Calculated properties

oxidation of the Ge–Ge bond in the germanium cluster model GeH$_2$F–GeH$_3$ by peracetic acid in aqueous solution, 3 further explicit waters, etchant at 1 mol/L, multistep oxidation; ωB97M-V/C-PCM//B3LYP-D4 (remark: this method missed its lab check; probably too high, as this functional overestimates saddles with a long O-O bond); G$_{rel}$ of TS2 (Ge–O formation, Ge–Ge and O–O scission, 2 × H transfer, 25 °C, zero at isolated reactants): 133.7 kJ mol⁻¹
the aqueous cleavage of the Ge-O bond of GeCl3-OGeH3 (a cluster model of GeO2) by acid hydrolysis with H3O⁺, 3 further explicit waters, etchant at 1 mol/L, associative path; ωB97M-V/C-PCM//B3LYP-D4 (remark: this method missed its lab check; in ωB97M-V/SMD it lies below a neighboring minimum, so is no barrier from that side); Gibbs free energy of the second transition state (H transfer) relative to the separated reactants at 25 °C: 72.5 kJ mol⁻¹; G(TS3, H transfer) − G(isolated reactants) at 25 °C: 72.8 kJ mol⁻¹
acid hydrolysis of the B-O bond in B(OH)$_2$-OSi(OH)$_3$ (a borosilicate glass cluster model) with H$_3$O⁺ in aqueous solution, 3 further explicit waters, etchant at 1 mol/L, associative path; ωB97M-V/SMD//B3LYP-D4 (remark: this method missed its lab check; in ωB97M-V/SMD it lies below a neighboring minimum, so is no barrier from that side; probably too high, as the hydronium must stay beside the bond); Gibbs free energy of the second transition state (H transfer) relative to the separated reactants at 25 °C: 61.5 kJ mol⁻¹
HF-induced Si–C bond rupture in Si(OH)$_3$-C(SiH$_3$)$_3$ (a molecular model of SiC or SiCO) in aqueous media, 3 further explicit waters, etchant at 1 mol/L, associative path; r²SCAN-D4/SMD//B3LYP-D4 (remark: this method missed its lab check; no saddle was found, so a constrained structure stands in for it); Gibbs energy of the second transition state relative to the separated reactants (Si-C breaks, 25 °C): 91.5 kJ/mol
wet-etch step in which H$_3$PO$_4$ in water breaks the Si-N bond of the SiCN cluster model Si(NH$_2$)$_3$-NHSi(CH$_3$)$_3$, 3 further explicit waters, etchant at 1 mol/L, associative path; PBE0-D3(BJ)/SMD//B3LYP-D4 (remark: this method missed its lab check; in ωB97M-V/SMD it lies below a neighboring minimum, so is no barrier from that side); Gibbs free energy of TS2 (2 H transfers) relative to the separated reactants at 25 °C: -29.0 kJ mol⁻¹; G(TS3, H transfer) − G(isolated reactants) at 25 °C: -60.9 kJ mol⁻¹
the aqueous cleavage of the Si-Cl bond of SiH3-Cl by F⁻, 3 further explicit waters, etchant at 1 mol/L, associative path; LC-ωPBE-D3(BJ)/SMD//B3LYP-D4 (remark: this method missed its lab check; no saddle was found, so a constrained structure stands in for it); ΔG of TS2 vs. separated reactants (Si–Cl cleavage, 25 °C): -1.9 kJ mol⁻¹
OH⁻ attack on a SiH(OH)$_2$-GeH$_3$ cluster representing SiGe with Si–Ge bond rupture in aqueous medium, 3 further explicit waters, etchant at 1 mol/L, associative path; ωB97M-V/SMD//B3LYP-D4 (remark: this method missed its lab check; in ωB97M-V/SMD it lies below a neighboring minimum, so is no barrier from that side); ΔG of TS2 vs. separated reactants (Si–Ge cleavage, 25 °C): 0.6 kJ mol⁻¹
aqueous-phase Si–O bond scission by HF + H$_3$O⁺ in the SiO$_2$ model cluster Si(OH)$_3$-OSi(OH)F$_2$, 3 further explicit waters, etchant at 1 mol/L, its parts already together, associative path; LC-ωPBE-D3(BJ)/SMD//B3LYP-D4 (remark: this method missed its lab check; in ωB97M-V/SMD it lies below a neighboring minimum, so is no barrier from that side); Gibbs free energy of the second transition state (H transfer) relative to the separated reactants at 25 °C: 28.2 kJ mol⁻¹
Si-N bond scission by aqueous HF in Si(NH$_2$)$_3$-NHSiH$_3$ (a model cluster for Si3N4), 3 further explicit waters, etchant at 1 mol/L, associative path; PBE0-D3(BJ)/SMD//B3LYP-D4 (remark: this method missed its lab check; in ωB97M-V/SMD it lies below a neighboring minimum, so is no barrier from that side); Gibbs free energy of the second transition state (H transfer) relative to the separated reactants at 25 °C: 0.1 kJ mol⁻¹; free energy of the Si–N bond-breaking transition state TS4 relative to the isolated reactants at 25 °C: -6.8 kJ mol⁻¹
aqueous-phase reaction of SiH$_3$-OH with F⁻ that breaks the Si–O bond, 3 further explicit waters, etchant at 1 mol/L, associative path; PBE0-D3(BJ)/SMD//B3LYP-D4 (remark: this method missed its lab check; no saddle was found, so a constrained structure stands in for it); Gibbs free energy ΔG at 25 °C of the second transition state, in which the Si–O bond breaks and H is transferred, referenced to infinitely separated reactants: 80.8 kJ mol⁻¹
breaking of the Si-Ge bond in a cluster model of SiGe, SiH(OH)$_2$-GeH$_3$, on reaction with F⁻ in the aqueous phase, 3 further explicit waters, etchant at 1 mol/L, associative path; DLPNO-CCSD(T)/CBS//B3LYP-D4 plus ωB97M-V/SMD solvation (remark: this method missed its lab check; in ωB97M-V/SMD it lies below a neighboring minimum, so is no barrier from that side); ΔG of TS2 vs. separated reactants (Si–Ge cleavage, 25 °C): 26.4 kJ mol⁻¹
the aqueous cleavage of the Si-Cl bond of SiH3-Cl by HF, 3 further explicit waters, etchant at 1 mol/L, associative path; r²SCAN-D4/SMD//B3LYP-D4 (remark: this method missed its lab check; no saddle was found, so a constrained structure stands in for it); ΔG of TS2 vs. separated reactants (Si–Cl cleavage, 25 °C): 40.0 kJ mol⁻¹
the aqueous cleavage of the Si-O bond of Si(OH)3-OSiH3 (a cluster model of SiO2) by water (helped by H2SO4), 3 further explicit waters, etchant at 1 mol/L, its parts already together, associative path; LC-ωPBE-D3(BJ)/SMD//B3LYP-D4 (remark: this method missed its lab check; in ωB97M-V/SMD it lies below a neighboring minimum, so is no barrier from that side); Gibbs free energy of the second transition state (H transfer) relative to the separated reactants at 25 °C: 68.3 kJ mol⁻¹; G(TS3, Si-O breaking) − ΣG(isolated reactants) at 25 °C: 74.8 kJ mol⁻¹
the aqueous cleavage of the Si-Ge bond of SiH2(GeH3)-GeH3 (a cluster model of SiGe) by H3PO4, 3 further explicit waters, etchant at 1 mol/L, direct path with no adduct; ωB97M-V/SMD//B3LYP-D4 (remark: this method missed its lab check; in ωB97M-V/SMD it lies below a neighboring minimum, so is no barrier from that side); Gibbs free energy of the second transition state (H transfer) relative to the separated reactants at 25 °C: 103.2 kJ mol⁻¹
aqueous cleavage of the Si-Si bond of SiH-Si across the dimer of a nine-atom cage cut from Si(100) and capped with H (a cluster model of silicon) by F⁻, 3 further explicit waters, etchant at 1 mol/L, associative path; PBE0-D3(BJ)/SMD//B3LYP-D4 (remark: this method missed its lab check; no saddle was found, so a constrained structure stands in for it); G$_{rel}$ of the second TS (Si–Si bond rupture, 25 °C, zero at the isolated reactants): 74.5 kJ mol⁻¹; Gibbs free energy of TS3 (Si-O bond formation) relative to the separated reactants at 25 °C: 87.6 kJ mol⁻¹
the aqueous cleavage of the Ti-O bond of TiF3-OTi(OH)3 (a cluster model of TiO2) by HF, 3 further explicit waters, etchant at 1 mol/L, a path on which the metal first binds the new group; ωB97M-V/C-PCM//B3LYP-D4 (remark: this method missed its lab check; no saddle was found, so a constrained structure stands in for it; includes the metal's uptake of water; the metal may hold too few waters; forms with a further bridge, which can be much lower, were left out); ΔG of TS2 vs. separated reactants (Ti–O cleavage, 25 °C): 5.6 kJ mol⁻¹